Calculated properties

Compound  Case  Theory  Remark  Result
Sn-for-W substitution in amorphous W₂C  site average  DFT (r2SCAN)  not checked against measurements; a learned potential made the glass; only 1 site gave a value; sites were chosen for an easy hop of the host's atom  binding energy to a neighboring W vacancy (positive = attractive) -0.64 eV
V atom occupying an W site in amorphous WSi₂  site average  DFT (r2SCAN)  not checked against measurements; a learned potential made the glass; sites were chosen for an easy hop of the host's atom  binding energy to a neighboring W vacancy (positive = attractive) -0.14 eV; activation barrier for a jump into an adjacent vacant W site 1.79 eV; vacancy-mechanism activation energy referenced to W self-diffusion, ΔE_m − E_b with E_b positive for attraction -0.42 eV